HfCp(NMe2)3 adsorbed on bare hexagonal La2O3(0001), undissociated, 0.83 molecules/nm² by rev-vdW-DF2//r2SCAN+rVV10 (remark: not checked against measurements) → adsorption energy (negative if bound) -1.71 eV
CH3CH(CH3)OH adsorbed on Ru(0001) precovered with 9.8 O per nm², 1.02 nm² cell by RPBE//rev-vdW-DF2 (remark: the same calculation in rev-vdW-DF2 missed its lab check on clean surfaces) → adsorption energy (negative if bound) -0.24 eV, change in adsorption energy from the clean surface (positive if weaker) -0.22 eV
MoCl₅ on Si-terminated Mo₃Si(110) with 17.7 Mo atoms per nm² preadsorbed, A = 1.35 nm² by optB88-vdW//rev-vdW-DF2 (remark: the same calculation in rev-vdW-DF2 missed its lab check on clean surfaces; an adsorbed state may be short-lived; it may split as it lands) → adsorption energy (negative if bound) -7.98 eV
NO* on CH₂CHCH₂-precovered Mo(110), 2.7 CH₂CHCH₂ nm⁻², A = 1.12 nm² by RPBE//rev-vdW-DF2 (remark: the same calculation in rev-vdW-DF2 missed its lab check on clean surfaces) → adsorption energy (negative if bound) -2.90 eV, change in adsorption energy from the clean surface (positive if weaker) 0.07 eV
adsorbed O₂ on Al-terminated NiAl(100) by RPBE//rev-vdW-DF2 (remark: the same calculation in rev-vdW-DF2 missed its lab check; some starts fell apart, so it may be short-lived) → adsorption energy (negative if bound) -3.27 eV, formation energy (against H2O(g) and H2(g)) 1.45 eV
Ni(CO)4 adsorbed on Ni/Si-terminated NiSi(111) precovered with 6.9 CO per nm², 1.16 nm² cell by optB88-vdW//rev-vdW-DF2 (remark: the same calculation in rev-vdW-DF2 missed its lab check on clean surfaces; the surface itself rearranges) → adsorption energy (negative if bound) -0.63 eV
SiH₃(NiPr₂) on C-type (bixbyite) In₂O₃(111) after fluorination to 3.4 bridging F per square nanometre, undissociated, 0.56 molecules/nm² by ωB97M-V//r2SCAN+rVV10 (remark: not checked against measurements; at best metastable, as a reacted form is lower in r2SCAN+rVV10; a bond of the surface opens) → adsorption energy (negative if bound) -1.10 eV
RhCl3 adsorbed on Rh(111) precovered with 11.9 H per nm², 1.01 nm² cell by r2SCAN+rVV10//rev-vdW-DF2 (remark: the same calculation in rev-vdW-DF2 missed its lab check on clean surfaces; the slab's lower magnetic state isn't used) → adsorption energy (negative if bound) -4.06 eV
pyridine adsorbed on Ge(100)-(2×1), with one SH and one H on each dimer, and every SH on the same side of the row, undissociated, 0.78 molecules/nm² by ωB97M-V//r2SCAN+rVV10 (remark: not checked against measurements; at best metastable, as a reacted form is lower in r2SCAN+rVV10) → adsorption energy (negative if bound) -0.52 eV
Zn(C2H5)2 adsorbed on the clean (110) surface of InAs, undissociated, 0.64 molecules/nm² by HSE06-D3//r2SCAN+rVV10 (remark: the same calculation in r2SCAN+rVV10 missed its lab check) → adsorption energy (negative if bound) -1.13 eV
AlH2(Me-amd) adsorbed on Al/Cu-terminated θ-CuAl2(101), Me-amd: N,N'-dimethylacetamidinate by RPBE//rev-vdW-DF2 (remark: the same calculation in rev-vdW-DF2 missed its lab check) → adsorption energy (negative if bound) -0.24 eV, formation energy (against Al(s), CH4(g), NH3(g) and H2(g)) 4.74 eV
SiMe3Cl adsorbed on AlN(10-10), with one NH2 on each top Al and one H on each top N, undissociated, 1.08 molecules/nm² by RPBE-D3//r2SCAN+rVV10 (remark: not checked against measurements) → adsorption energy (negative if bound) -0.45 eV
AlHBr₂ on aluminum-terminated D0₂₃-structured ZrAl₃(110) by optB88-vdW//rev-vdW-DF2 (remark: the same calculation in rev-vdW-DF2 missed its lab check) → adsorption energy (negative if bound) -2.28 eV, formation energy (against Al(s), HBr(g) and H2(g)) -4.16 eV
iPrOH adsorbed on fluorinated rutile SnO2(110), with 4.7 terminal F and 4.7 bridging F per nm², undissociated, 0.78 molecules/nm² by rev-vdW-DF2//r2SCAN+rVV10 (remark: not checked against measurements; depends on the slab's thickness) → adsorption energy (negative if bound) -0.80 eV
COS on Si(111) terminated by one H atom per surface Si atom, undissociated, 0.87 molecules/nm² by r2SCAN+rVV10 (remark: not checked against measurements) → adsorption energy (negative if bound) -0.16 eV
N2H4 adsorbed on Ir(111) precovered with 7.8 CO per nm², 1.03 nm² cell by optB88-vdW//rev-vdW-DF2 (remark: the same calculation in rev-vdW-DF2 missed its lab check on clean surfaces; the layer rearranges into a higher form than its reference, and a lower one may exist) → adsorption energy (negative if bound) -1.36 eV, change in adsorption energy from the clean surface (positive if weaker) 0.29 eV
Al(CH3CH(CH2)CH3)3 adsorbed on Al-terminated RuAl(100) precovered with 11.2 F per nm², A = 1.61 nm² by optB88-vdW//rev-vdW-DF2 (remark: the same calculation in rev-vdW-DF2 missed its lab check on clean surfaces; the surface itself rearranges; an adsorbed state may be short-lived; only a state on top of the layer, and a chemisorbed one may have been missed; the search may have missed a lower arrangement of the layer) → adsorption energy (negative if bound) -1.40 eV
NO on a GaN(0001) slab with NH₂ on three out of four top Ga atoms and NH₃ on the others, undissociated, 0.95 molecules/nm² by RPBE-D3//r2SCAN+rVV10 (remark: not checked against measurements; the slab has an unscreened polarization field) → adsorption energy (negative if bound) -0.20 eV
HI* on Al/Co-terminated CoAl(110) precovered with 3.3 I*/nm², A = 0.91 nm² by rev-vdW-DF2 (remark: this method missed its lab check on clean surfaces) → adsorption energy (negative if bound) -0.79 eV, change in adsorption energy from the clean surface (positive if weaker) -0.13 eV
CO/monoclinic WO₃(001) adsorption system, bare surface, undissociated, 0.92 molecules/nm² by ωB97M-V//r2SCAN+rVV10 → adsorption energy (negative if bound) -0.51 eV
ZrCp(NMe2)3 adsorbed on hydroxylated monoclinic HfO2(001), with 7.6 bridging OH per nm², coverage 0.95 per nm², intact by HSE06-D3//r2SCAN+rVV10 (remark: not checked against measurements; at best metastable, as a reacted form is lower in r2SCAN+rVV10) → adsorption energy (negative if bound) -1.60 eV
PF₃(ads) on (Al,Rh)-terminated RhAl(110) with Al(CH₃)(ads) already present at 4.0 nm⁻², A = 1.01 nm² by optB88-vdW//rev-vdW-DF2 (remark: the same calculation in rev-vdW-DF2 missed its lab check on clean surfaces) → adsorption energy (negative if bound) -1.76 eV, change in adsorption energy from the clean surface (positive if weaker) -0.06 eV
Al-terminated Al₃Ti(110) with 15.0 F per nm² preadsorbed plus a further adsorbed F atom, A = 1.4 nm² by r2SCAN+rVV10//rev-vdW-DF2 (remark: the same calculation in rev-vdW-DF2 missed its lab check on clean surfaces; the surface itself rearranges; the layer rearranges into a higher form than its reference, and a lower one may exist; an adsorbed state may be short-lived; the layer has a lower arrangement that the search missed; may include a further rebuilding of the surface) → adsorption energy (negative if bound) -5.21 eV, change in adsorption energy from the clean surface (positive if weaker) 0.04 eV
GaMe3 adsorbed on bare rutile GeO2(110), coverage 0.93 per nm², intact by rev-vdW-DF2//r2SCAN+rVV10 (remark: not checked against measurements; depends on the slab's thickness; at best metastable, as a reacted form is lower in r2SCAN+rVV10) → adsorption energy (negative if bound) -0.78 eV
N₂ on clean Ni(111), undissociated, 1.20 molecules/nm² by r2SCAN+rVV10 (remark: this method missed its lab check) → adsorption energy (negative if bound) -0.57 eV
Al(acac)Cl2 adsorbed on Al/Cu-terminated η2-CuAl(001) (axes b < c < a), acac: acetylacetonate by optB88-vdW//rev-vdW-DF2 (remark: the same calculation in rev-vdW-DF2 missed its lab check) → adsorption energy (negative if bound) -2.60 eV, formation energy (against Al(s), CH4(g), H2O(g), HCl(g) and H2(g)) -1.93 eV
Co(C5H5)(CO)2 adsorbed on the clean Pd(111) surface, undissociated, 0.95 molecules/nm² by rev-vdW-DF2 (remark: the same calculation in r2SCAN+rVV10 missed its lab check) → adsorption energy (negative if bound) -2.51 eV
IrF₆ on Al/Ir-terminated IrAl(110) with 15.6 preadsorbed Ir atoms per nm², A = 1.02 nm² by rev-vdW-DF2 (remark: this method missed its lab check on clean surfaces) → adsorption energy (negative if bound) -2.40 eV
atomic Cl adsorbed on Si-terminated NiSi2(111) precovered with 9.5 Cl per nm², 1.15 nm² cell by rev-vdW-DF2 (remark: this method missed its lab check on clean surfaces; the surface itself rearranges) → adsorption energy (negative if bound) -2.50 eV, change in adsorption energy from the clean surface (positive if weaker) 1.07 eV
atomic N adsorbed on bare Cu(110), coverage 0.93 per nm² by RPBE (remark: the same calculation in r2SCAN+rVV10 missed its lab check) → adsorption energy (negative if bound) -3.69 eV, adsorption energy (against half a free N2 molecule) 1.38 eV
InMe3 adsorbed on InP(100)-(2×2), ending in P dimers with one H each, undissociated, 0.72 molecules/nm² by ωB97M-V//r2SCAN+rVV10 (remark: not checked against measurements; at best metastable, as a reacted form is lower in r2SCAN+rVV10) → adsorption energy (negative if bound) -1.03 eV
Si/Ti-terminated Ti₅Si₃(0001) with adsorbed SiI₃OCH(CH₃)₂ by optB88-vdW//rev-vdW-DF2 (remark: the same calculation in rev-vdW-DF2 missed its lab check; the program warned about an electronic state; an adsorbate has partly split) → adsorption energy (negative if bound) -3.38 eV, formation energy (against CH4(g), H2O(g), SiH4(g), HI(g) and H2(g)) -4.35 eV